{"formula": "Cu₃Ag", "sg": "P1̄, #2", "xc": "r2SCAN meta-GGA", "unscreened Drude plasma energy [eV]": 8.64, "unscreened plasma energy (minimum over polarisation directions) [eV]": 8.41, "plasmonic quality factor −ε1/ε2 at 633 nm": 1.7, "solar energy absorption of an opaque layer [%]": 18, "daylight transmittance of a 10 nm film [%]": 44, "spectral width of the hyperbolic regime [eV]": 0.00}
{"formula": "Ni2GaAl", "sg": "P4/mmm", "xc": "r2SCAN meta-GGA", "unscreened Drude plasma energy [eV]": 7.22, "unscreened plasma energy (minimum over polarisation directions) [eV]": 6.93, "lowest bulk plasmon energy [eV]": 17.88, "solar energy absorption of an opaque layer [%]": 38, "daylight transmittance of a 10 nm film [%]": 41, "spectral width of the hyperbolic regime [eV]": 0.00}
{"formula": "La₂B₃C₂", "sg": "P2/m, #10", "xc": "r2SCAN meta-GGA", "unscreened Drude plasma energy [eV]": 3.69, "unscreened plasma energy (minimum over polarisation directions) [eV]": 2.65, "lowest bulk plasmon energy [eV]": 10.32, "solar energy absorption of an opaque layer [%]": 52, "daylight transmittance of a 10 nm film [%]": 35, "spectral width of the hyperbolic regime [eV]": 0.00}
{"formula": "ScCu₈In₃", "sg": "R3m, #160", "xc": "r2SCAN meta-GGA", "unscreened Drude plasma energy [eV]": 3.89, "unscreened plasma energy (minimum over polarisation directions) [eV]": 3.61, "lowest bulk plasmon energy [eV]": 12.94, "plasmonic quality factor −ε1/ε2 at 633 nm": 0.54, "solar energy absorption of an opaque layer [%]": 32, "daylight transmittance of a 10 nm film [%]": 20}
{"formula": "Cu₂Au₅Zn₂", "sg": "C2/m, #12", "xc": "r2SCAN meta-GGA", "unscreened Drude plasma energy [eV]": 6.97, "unscreened plasma energy (minimum over polarisation directions) [eV]": 6.31, "plasmonic quality factor −ε1/ε2 at 633 nm": 2.0, "solar energy absorption of an opaque layer [%]": 21, "daylight transmittance of a 10 nm film [%]": 37, "spectral width of the hyperbolic regime [eV]": 0.00}
{"formula": "Pu₅Os₃", "sg": "I4/mcm, #140", "xc": "r2SCAN meta-GGA", "unscreened Drude plasma energy [eV]": 2.14, "unscreened plasma energy (minimum over polarisation directions) [eV]": 1.98, "lowest bulk plasmon energy [eV]": 14.21, "solar energy absorption of an opaque layer [%]": 38, "daylight transmittance of a 10 nm film [%]": 16, "spectral width of the hyperbolic regime [eV]": 0.00}
{"formula": "Nb₂Te", "sg": "C2/m, #12", "xc": "r2SCAN meta-GGA", "unscreened Drude plasma energy [eV]": 2.15, "unscreened plasma energy (minimum over polarisation directions) [eV]": 1.91, "lowest bulk plasmon energy [eV]": 20.68, "solar energy absorption of an opaque layer [%]": 44, "daylight transmittance of a 10 nm film [%]": 21, "spectral width of the hyperbolic regime [eV]": 0.00}
{"formula": "Sr2IrPdAl4", "sg": "Amm2", "xc": "r2SCAN meta-GGA", "unscreened Drude plasma energy [eV]": 4.01, "unscreened plasma energy (minimum over polarisation directions) [eV]": 2.87, "lowest bulk plasmon energy [eV]": 13.32, "plasmonic quality factor −ε1/ε2 at 633 nm": 0.64, "solar energy absorption of an opaque layer [%]": 41, "daylight transmittance of a 10 nm film [%]": 47}
{"formula": "YMg₂Ag₃", "sg": "P4/mmm, #123", "xc": "r2SCAN meta-GGA", "unscreened Drude plasma energy [eV]": 6.18, "unscreened plasma energy (minimum over polarisation directions) [eV]": 5.65, "lowest bulk plasmon energy [eV]": 9.98, "plasmonic quality factor −ε1/ε2 at 633 nm": 0.99, "solar energy absorption of an opaque layer [%]": 26, "daylight transmittance of a 10 nm film [%]": 37}
{"formula": "Pd8In2S", "sg": "Immm", "xc": "r2SCAN meta-GGA", "unscreened Drude plasma energy [eV]": 3.88, "unscreened plasma energy (minimum over polarisation directions) [eV]": 3.36, "plasmonic quality factor −ε1/ε2 at 633 nm": 0.22, "solar energy absorption of an opaque layer [%]": 41, "daylight transmittance of a 10 nm film [%]": 26, "spectral width of the hyperbolic regime [eV]": 0.00}
{"formula": "ScZrTa₂C₄", "sg": "I4/mmm, #139", "xc": "r2SCAN meta-GGA", "unscreened Drude plasma energy [eV]": 5.12, "unscreened plasma energy (minimum over polarisation directions) [eV]": 5.04, "lowest bulk plasmon energy [eV]": 21.94, "solar energy absorption of an opaque layer [%]": 53, "daylight transmittance of a 10 nm film [%]": 34, "spectral width of the hyperbolic regime [eV]": 0.00}
{"formula": "Ag₂Ga₃Sn", "sg": "Cmcm, #63", "xc": "r2SCAN meta-GGA", "unscreened Drude plasma energy [eV]": 6.12, "unscreened plasma energy (minimum over polarisation directions) [eV]": 5.29, "lowest bulk plasmon energy [eV]": 12.68, "plasmonic quality factor −ε1/ε2 at 633 nm": 1.1, "solar energy absorption of an opaque layer [%]": 19, "daylight transmittance of a 10 nm film [%]": 14}